Computed values

With r²SCAN, we obtain for HgAgPS4 (Pc, No. 7) an elastic tensor component C46 of -0.1 GPa.
With r²SCAN+rVV10 and r²SCAN, we obtain for MgSr2Sb2 (Cmc2_1, No. 36) an elastic tensor component C44 of 18.2 GPa, an elastic tensor component C55 of 29.7 GPa and an elastic tensor component C66 of 32.0 GPa.
With r²SCAN+U and HSE06, we obtain for BiFe2InO6 (R3) an elastic tensor component C15 of -6.7 GPa.
With r²SCAN+U and HSE06, we obtain for nickelaustinite (CaNiAsO5H) an elastic tensor component C44 of 52.5 GPa, an elastic tensor component C55 of 51.4 GPa and an elastic tensor component C66 of 50.0 GPa.
With r²SCAN, we obtain for InGeNbO6 (P4_2nm, No. 102) an elastic tensor component C11 of 284 GPa, an elastic tensor component C12 of 182 GPa, an elastic tensor component C13 of 155 GPa, an elastic tensor component C33 of 452 GPa, an elastic tensor component C44 of 85.3 GPa and an elastic tensor component C66 of 209 GPa.
Calculations on Zn2MgO3 (Cc, No. 9) with r²SCAN yield an elastic tensor component C44 of 37.5 GPa, an elastic tensor component C55 of 38.1 GPa, an elastic tensor component C66 of 54.9 GPa, an elastic tensor component C15 of 23.9 GPa, an elastic tensor component C25 of -24.7 GPa and an elastic tensor component C35 of -0.8 GPa.
With r²SCAN+rVV10 and r²SCAN, we obtain for BaCaZnSb2 (Cmc21) an elastic tensor component C44 of 16.7 GPa, an elastic tensor component C55 of 27.9 GPa and an elastic tensor component C66 of 41.9 GPa.
Calculations on Mg4B6O12Se (I-43m, No. 217) with r²SCAN yield an elastic tensor component C11 of 262 GPa, an elastic tensor component C12 of 131 GPa and an elastic tensor component C44 of 85.7 GPa.
Calculations on Rb2Bi2Se3O9F2 (Cm, No. 8) with r²SCAN yield an elastic tensor component C11 of 56.8 GPa, an elastic tensor component C12 of 21.2 GPa, an elastic tensor component C13 of 26.6 GPa, an elastic tensor component C22 of 84.3 GPa, an elastic tensor component C23 of 32.8 GPa and an elastic tensor component C33 of 69.7 GPa.
Calculations on MoTe2 (P-6m2, No. 187) with r²SCAN+rVV10 and r²SCAN yield an elastic tensor component C11 of 126 GPa, an elastic tensor component C12 of 34.2 GPa, an elastic tensor component C13 of 13.7 GPa, an elastic tensor component C33 of 34.9 GPa and an elastic tensor component C44 of 9.3 GPa.
Calculations on Rb2Se3 (Cmc2_1, No. 36) with r²SCAN+rVV10 and r²SCAN yield an elastic tensor component C11 of 33.5 GPa, an elastic tensor component C12 of 14.6 GPa, an elastic tensor component C13 of 9.7 GPa, an elastic tensor component C22 of 28.2 GPa, an elastic tensor component C23 of 11.0 GPa and an elastic tensor component C33 of 27.0 GPa.
With r²SCAN, we obtain for SnAg3F7 (Cm, No. 8) an elastic tensor component C46 of 2.0 GPa.
With r²SCAN, we obtain for BaSb2B2O7 (R32, No. 155) an elastic tensor component C11 of 184 GPa, an elastic tensor component C12 of 70.3 GPa, an elastic tensor component C13 of 47.8 GPa, an elastic tensor component C33 of 94.5 GPa, an elastic tensor component C44 of 22.5 GPa and an elastic tensor component C14 of 5.9 GPa.
Calculations on Cd2Si2As3P (C2, No. 5) with r²SCAN yield an elastic tensor component C46 of 1.4 GPa.
With r²SCAN, we obtain for Ba2TeO5 (C2) an elastic tensor component C46 of -3.5 GPa.
With r²SCAN and HSE06, we obtain for Cu(NO3)2 (Pmn21) an elastic tensor component C44 of 16.9 GPa, an elastic tensor component C55 of 8.9 GPa and an elastic tensor component C66 of 4.8 GPa.